Simulation summary

the reaction CH3CHCHCH2* → CH2CHCHCH2* + H* on Ru(10-15); harmonic transition-state theory on rev-vdW-DF2 (remark: this method missed its lab check on barriers); log10 of the forward rate constant in s⁻¹ (200 °C) 12.9; log10 of the forward rate constant in s⁻¹ (300 °C) 12.9; log10 of the forward rate constant in s⁻¹ (400 °C) 12.8; log10 of the backward rate constant in s⁻¹ (300 °C, per site at unit coverages) 7.1
dissociation of adsorbed CHCHC(O)CCHC into adsorbed CCHC(O)CCHC and H on Mo(110); harmonic transition-state theory on rev-vdW-DF2 (remark: this method missed its lab check on barriers); log10 of the forward rate constant in s⁻¹ (200 °C) 5.1; log10 of the forward rate constant in s⁻¹ (300 °C) 6.5; log10 of the forward rate constant in s⁻¹ (400 °C) 7.6; log10 of the backward rate constant in s⁻¹ (300 °C, per site at unit coverages) 4.2
dissociation of adsorbed SiH2Cl2 into adsorbed SiH2Cl and Cl on Rh(211); harmonic transition-state theory on rev-vdW-DF2 (remark: this method missed its lab check on barriers; it probably has a faster way to split; the saddle is mainly another motion than the bond's breaking; further bonds break past the saddle); log10 of the forward rate constant in s⁻¹ (200 °C) 12.2; log10 of the forward rate constant in s⁻¹ (300 °C) 12.3; log10 of the forward rate constant in s⁻¹ (400 °C) 12.3; log10 of the reaction probability per collision from the gas (300 °C) 0.0